Task: estimate the r2SCAN+rVV10 result for Rb₂K₂HgAs₂ (space group #166).
Answer: per-atom electron population of the occupied Rb(4p) states 6.0, VBM-referenced center of mass of the occupied Rb 4p partial DOS -11.82 eV, per-atom electron population of the occupied K(3p) states 6.0, VBM-referenced center of mass of the occupied K 3p partial DOS -14.72 eV, per-atom electron population of the occupied Hg(5d) states 9.9 and VBM-referenced center of mass of the occupied Hg 5d partial DOS -7.06 eV

Q: What does r²SCAN give for RbGeSbO5 (space group Pna21)?
A: The per-atom electron population of the occupied Rb(4p) states is 6.0, the VBM-referenced center of mass of the occupied Rb 4p partial DOS is -8.03 eV, the per-atom electron population of the occupied Ge(4s) states is 0.5, the VBM-referenced center of mass of the occupied Ge 4s partial DOS is -7.01 eV, the per-atom electron population of the occupied Ge(4p) states is 1.0 and the VBM-referenced center of mass of the occupied Ge 4p partial DOS is -3.73 eV.

Q: What does r²SCAN give for Y₂Ni₃Sn₅ (space group #36)?
A: The per-atom electron population of the occupied Sn(5p) states is 2.8 and the normalized first moment of the occupied Sn 5p projected density of states about EF is -3.71 eV.

Q: What does r²SCAN give for YMgCu₂Ga₂ (space group #164)?
A: The per-atom electron population of the occupied Ga(4p) states is 2.9 and the normalized first moment of the occupied Ga 4p projected density of states about EF is -2.53 eV.

Task: estimate the r2SCAN+U result for Rb₂La₂PuO₆ (space group #12).
Answer: per-atom electron population of the occupied Pu(6d) states 1.4, VBM-referenced center of mass of the occupied Pu 6d partial DOS -2.87 eV, per-atom electron population of the occupied Pu(5f) states 4.8, VBM-referenced center of mass of the occupied Pu 5f partial DOS -1.08 eV, per-atom electron population of the occupied O(2p) states 4.8 and VBM-referenced center of mass of the occupied O 2p partial DOS -2.20 eV

Q: What does r²SCAN give for ZrPdIn₅ (space group #123)?
A: The per-atom electron population of the occupied Zr(4d) states is 3.2, the normalized first moment of the occupied Zr 4d projected density of states about EF is -2.32 eV, the per-atom electron population of the occupied Pd(4d) states is 9.3, the normalized first moment of the occupied Pd 4d projected density of states about EF is -3.95 eV, the per-atom electron population of the occupied In(5s) states is 1.1 and the normalized first moment of the occupied In 5s projected density of states about EF is -6.22 eV.

Q: What does r²SCAN give for InTaO₄ (indium tantalate) (space group #109)?
A: The per-atom electron population of the occupied O(2p) states is 4.9 and the VBM-referenced center of mass of the occupied O 2p partial DOS is -2.32 eV.

Q: What does r²SCAN give for LaMgAuSn (space group #216)?
A: The per-atom electron population of the occupied Sn(5s) states is 1.5, the normalized first moment of the occupied Sn 5s projected density of states about EF is -7.38 eV, the per-atom electron population of the occupied Sn(5p) states is 3.2 and the normalized first moment of the occupied Sn 5p projected density of states about EF is -2.19 eV.

Task: estimate the r²SCAN result for Ca2AgAu3Ga4 (space group P-4m2).
Answer: per-atom electron population of the occupied Ag(4d) states 9.7, normalized first moment of the occupied Ag 4d projected density of states about EF -5.34 eV, per-atom electron population of the occupied Au(5d) states 9.6, normalized first moment of the occupied Au 5d projected density of states about EF -5.26 eV, per-atom electron population of the occupied Ga(4s) states 1.4 and normalized first moment of the occupied Ga 4s projected density of states about EF -6.50 eV

Q: What does r²SCAN give for HfPtAu (space group #129)?
A: The per-atom electron population of the occupied Hf(5d) states is 3.0, the normalized first moment of the occupied Hf 5d projected density of states about EF is -3.30 eV, the per-atom electron population of the occupied Pt(5d) states is 8.9, the normalized first moment of the occupied Pt 5d projected density of states about EF is -3.61 eV, the per-atom electron population of the occupied Au(5d) states is 9.6 and the normalized first moment of the occupied Au 5d projected density of states about EF is -5.21 eV.

Q: What does r²SCAN give for ScAgAl (space group #189)?
A: The per-atom electron population of the occupied Sc(3d) states is 1.9, the normalized first moment of the occupied Sc 3d projected density of states about EF is -1.91 eV, the per-atom electron population of the occupied Ag(4d) states is 9.7, the normalized first moment of the occupied Ag 4d projected density of states about EF is -5.86 eV, the per-atom electron population of the occupied Al(3p) states is 2.6 and the normalized first moment of the occupied Al 3p projected density of states about EF is -2.75 eV.

Q: What does r²SCAN give for Zr2InB2 (space group Cmmm)?
A: The per-atom electron population of the occupied B(2p) states is 2.5 and the normalized first moment of the occupied B 2p projected density of states about EF is -4.13 eV.

Q: What does r²SCAN give for Ba₅Au₆ (space group #65)?
A: The per-atom electron population of the occupied Ba(5p) states is 6.0, the normalized first moment of the occupied Ba 5p projected density of states about EF is -14.24 eV, the per-atom electron population of the occupied Au(5d) states is 9.8 and the normalized first moment of the occupied Au 5d projected density of states about EF is -4.55 eV.

Q: What does r²SCAN give for ZrNb₂Si₂ (space group #127)?
A: The per-atom electron population of the occupied Zr(4d) states is 3.1, the normalized first moment of the occupied Zr 4d projected density of states about EF is -2.34 eV, the per-atom electron population of the occupied Nb(4d) states is 4.5, the normalized first moment of the occupied Nb 4d projected density of states about EF is -2.59 eV, the per-atom electron population of the occupied Si(3p) states is 2.8 and the normalized first moment of the occupied Si 3p projected density of states about EF is -3.90 eV.

Task: estimate the r²SCAN result for Nb₃Fe₈Zn (space group #160).
Answer: per-atom electron population of the occupied Nb(4d) states 4.4, normalized first moment of the occupied Nb 4d projected density of states about EF -2.53 eV, per-atom electron population of the occupied Fe(3d) states 6.8, normalized first moment of the occupied Fe 3d projected density of states about EF -2.58 eV, per-atom electron population of the occupied Zn(3d) states 9.9 and normalized first moment of the occupied Zn 3d projected density of states about EF -7.24 eV

Task: estimate the r2SCAN+rVV10 result for Cr₂ZrTe₄ (space group #12).
Answer: per-atom electron population of the occupied Cr(3d) states 4.9, normalized first moment of the occupied Cr 3d projected density of states about EF -2.37 eV, per-atom electron population of the occupied Zr(4d) states 3.1, normalized first moment of the occupied Zr 4d projected density of states about EF -2.80 eV, per-atom electron population of the occupied Te(5s) states 1.8 and normalized first moment of the occupied Te 5s projected density of states about EF -11.79 eV

Q: What does r2SCAN+rVV10 give for C₁₆H₂₂Br₆F₂N₂Sn (space group #2)?
A: The per-atom electron population of the occupied Sn(5p) states is 1.3, the VBM-referenced center of mass of the occupied Sn 5p partial DOS is -2.93 eV, the per-atom electron population of the occupied C(2p) states is 2.9, the VBM-referenced center of mass of the occupied C 2p partial DOS is -4.59 eV, the per-atom electron population of the occupied Br(4p) states is 5.4 and the VBM-referenced center of mass of the occupied Br 4p partial DOS is -1.08 eV.

Task: estimate the r²SCAN result for Sr₂Zn₄AlGe₃ (space group #115).
Answer: per-atom electron population of the occupied Zn(3d) states 10, normalized first moment of the occupied Zn 3d projected density of states about EF -7.78 eV, per-atom electron population of the occupied Al(3p) states 2.7, normalized first moment of the occupied Al 3p projected density of states about EF -3.07 eV, per-atom electron population of the occupied Ge(4s) states 1.7 and normalized first moment of the occupied Ge 4s projected density of states about EF -8.76 eV

Task: estimate the r2SCAN+rVV10 result for Zn(BF₄)₂ (zinc tetrafluoroborate) (space group #12).
Answer: per-atom electron population of the occupied Zn(3d) states 10, VBM-referenced center of mass of the occupied Zn 3d partial DOS -2.62 eV, per-atom electron population of the occupied B(2p) states 0.8, VBM-referenced center of mass of the occupied B 2p partial DOS -4.53 eV, per-atom electron population of the occupied F(2p) states 5.5 and VBM-referenced center of mass of the occupied F 2p partial DOS -2.35 eV

Q: What does r2SCAN+rVV10 give for Mn2PtS6 (space group C2/m)?
A: The per-atom electron population of the occupied Mn(3d) states is 5.2, the VBM-referenced center of mass of the occupied Mn 3d partial DOS is -3.47 eV, the per-atom electron population of the occupied Pt(5d) states is 8.2, the VBM-referenced center of mass of the occupied Pt 5d partial DOS is -4.19 eV, the per-atom electron population of the occupied S(3p) states is 4.5 and the VBM-referenced center of mass of the occupied S 3p partial DOS is -3.15 eV.

Task: estimate the r²SCAN result for Y₂WMnSi₂C (space group #8).
Answer: per-atom electron population of the occupied Y(4d) states 2.1, per-atom electron population of the occupied W(5d) states 5.1, normalized first moment of the occupied W 5d projected density of states about EF -2.91 eV, per-atom electron population of the occupied Mn(3d) states 5.8, normalized first moment of the occupied Mn 3d projected density of states about EF -2.46 eV and per-atom electron population of the occupied Si(3p) states 3.0

Q: What does r2SCAN+U give for CdNi₂TeO₆ (space group #146)?
A: The per-atom electron population of the occupied Te(5p) states is 1.3, the VBM-referenced center of mass of the occupied Te 5p partial DOS is -5.68 eV, the per-atom electron population of the occupied O(2p) states is 5.1 and the VBM-referenced center of mass of the occupied O 2p partial DOS is -2.99 eV.

Task: estimate the r²SCAN result for SrTa₂Nb₂O₆ (space group #123).
Answer: per-atom electron population of the occupied Ta(5d) states 3.0, normalized first moment of the occupied Ta 5d projected density of states about EF -4.66 eV, per-atom electron population of the occupied Nb(4d) states 3.7, normalized first moment of the occupied Nb 4d projected density of states about EF -3.48 eV, per-atom electron population of the occupied O(2p) states 5.0 and normalized first moment of the occupied O 2p projected density of states about EF -6.43 eV

Q: What does r2SCAN+rVV10 give for Ga₂PoSe₂ (space group #109)?
A: The per-atom electron population of the occupied Ga(4s) states is 1.1, the VBM-referenced center of mass of the occupied Ga 4s partial DOS is -6.73 eV, the per-atom electron population of the occupied Ga(4p) states is 1.8, the per-atom electron population of the occupied Po(6p) states is 4.2, the VBM-referenced center of mass of the occupied Po 6p partial DOS is -1.53 eV and the per-atom electron population of the occupied Se(4p) states is 4.4.